MgSnS2 [P4mm] by rev-vdW-DF2 (remark: doubtful) → unit-cell edge length c 4.070 angstrom
trigonal vanadium tin sulfide (VSnS4) [P3m1, #156] by PBE+D3(BJ) → density 4.144 g/cm3, average nearest-neighbour interatomic distance 2.470 angstrom, unit cell dimension a 3.473 angstrom, unit-cell edge length c 11.43 angstrom, average of the 3 shortest interatomic distances from the S site 2.470 angstrom
tetragonal ordered Sn0.5Ge0.5Pb3 [P-42m, #111] by PET-OMat-S (machine-learned potential) (remark: without LO-TO splitting) → highest optical phonon frequency at Γ 158 cm-1
monoclinic ordered Hf0.5Zr0.5Se2 [C2/m, #12], sheared by +6.75% between the [010] and [001] axes by vdW-DF-cx → strain-induced change in total energy 17.10 meV per atom, shear stress σs 3.267 GPa
trigonal K3Cl2Br [P-3m1, #164] by CHGNet 0.3.0 (machine-learned potential) → mean atomic volume 29.4 Å³/atom
monoclinic Al3NPSb [Cm, #8], uniaxial [100] strain of +1.5% by DFT-r2SCAN → calculated band gap 0.00 eV
3R-indium monoselenide by HSE06@PBE → calculated band gap 0.85 eV [observed: band gap = 1.25 eV (γ, single crystal, 298 K, PL peak energy, exfoliated multilayer flake about 20 nm thick, photoluminescence)]
tetragonal Ag2FCl [P4/mmm, #123] by DFT (LDA) → calculated band gap 0.00 eV
cubic InB3P4 [P-43m, #215] by DFT (LDA) → mean atomic volume 14.4 Å³/atom
orthorhombic scandium tantalate (ScTaO4) [Cmmm, #65], in the AlTaO4 lattice by DFT-r2SCAN → calculated minimum direct energy gap 3.279 eV
copper(I) iodide (CuI), ultrathin sheet, uniaxially strained in-plane by +3%, normal to a shortest lattice vector, remaining dimensions unchanged by HSEsol → calculated minimum direct energy gap 3.351 eV
tetragonal ordered Sn0.25Si0.25Ge0.5 [P-4m2, #115], uniaxial [100] strain of -3% by GFN1-xTB (tight binding) → strain-induced change in total energy 5.318 meV per atom, axial stress under uniaxial loading (tensile positive) -2.318 GPa
rhombohedral antimony triiodide, (0001) plane strained biaxially by +2% by PBE+D3(BJ) → static relative permittivity 16.6 [observed: unstrained SbI3 (R-3): static permittivity = 9.1 (293 K, at 375 MHz)]
hexagonal tantalum molybdenum selenide (TaMoSe4) [P-6m2, #187] by optB88-vdW → density of states within about 0.2 eV of the Fermi energy 0.438 states/eV per atom
orthorhombic Ti2Nb2Si3Ge [Pmm2, #25] by PET-OMAD-S (machine-learned potential) → formation enthalpy -0.48 eV per atom
cubic copper(II) gallate (CuGa2O4) [Fd-3m, #227], in the MnGa2O4 lattice by revPBE (remark: doubtful) → density of states within about 0.4 eV of the Fermi energy 0.488 states/eV per atom